DFT results

TaMoS2Se2 in #10, 2D sheet, 1 layer | r2SCAN+SOC (remark: doubtful: it includes the strain energy of another functional's geometry) | ΔHf -0.9 eV per atom
Nb4SnAuC2 in C2/m | PET-OMat-S (machine-learned potential) | ΔHf -0.5 eV per atom
WReTe4 in #2 | PET-OMat-S (machine-learned potential) (remark: doubtful: it includes the strain energy of another functional's geometry) | ΔHf -0.1 eV per atom
Co2Ru4Ge2Si in #38 | DFT-PBEsol | ΔHf -0.1 eV per atom
Sb2CrS6 in #12 | hybrid DFT (HSE06) (remark: doubtful: it includes the strain energy of another functional's geometry) | ΔHf -0.3 eV per atom
AuCuSeS3 in #11 | hybrid DFT (HSE06) | ΔHf -0.1 eV per atom
Sc2Al3Si2 in #12 | DFT (r2SCAN) | ΔHf -0.6 eV per atom
Fe5Co3 in #229 | TM (remark: doubtful: it includes the strain energy of another functional's geometry) | ΔHf -0.1 eV per atom
Au4Cu2ZrPbTe8 in Amm2 | DFT-PBEsol | ΔHf -0.1 eV per atom
ZrSn2S4Se2 in #12 | r2SCAN+rVV10 | ΔHf -0.9 eV per atom
Zn7S2Te5 in #160 | vdW-DF3-opt1 (remark: doubtful: it includes the strain energy of another functional's geometry) | ΔHf -0.5 eV per atom
Ti4Ni5Ag3Al4 in #215 | hybrid DFT (HSE06) | ΔHf -0.4 eV per atom
Sn2Pb2HgSe5 in #8 | DFT-PBEsol | ΔHf -0.4 eV per atom
Ag3InTiSe4 in #215 | rMS-RPBEl | ΔHf -0.4 eV per atom
HfZrNbVN4 in P1 | DFT-PBEsol | ΔHf -1.5 eV per atom
Co2NiCu3 in #156 | hybrid DFT (HSE06) (remark: doubtful: it includes the strain energy of another functional's geometry) | ΔHf 0.1 eV per atom
SnHg3S4 in #121 | SG4 (remark: doubtful: it includes the strain energy of another functional's geometry) | ΔHf -0.1 eV per atom
MgTiO3 in #2 | DFT (r2SCAN) | ΔHf -3.1 eV per atom [measured: MgTiO3 (R-3): formation enthalpy -1576.2 kJ/mol]
LaAuSTe in #166, 2D sheet, 1 layer | r2SCAN+D3(BJ) | ΔHf -1.4 eV per atom
HfZrTi2Te6 in Pm | PET-OMat-S (machine-learned potential) | ΔHf -0.8 eV per atom
BaTa2O6 in P-31m | DFT (r2SCAN) | ΔHf -3.3 eV per atom
Cs2SiF2Br2Cl2 in #69 | MS2 (remark: doubtful: it includes the strain energy of another functional's geometry) | ΔHf -2.0 eV per atom
Sc2Cr2CSi2 in C2/m | DFT (LDA) (remark: doubtful: it includes the strain energy of another functional's geometry) | ΔHf -0.6 eV per atom
SrCdH4F8 in #22 | SevenNet-l3i5 (machine-learned potential) | ΔHf -2.3 eV per atom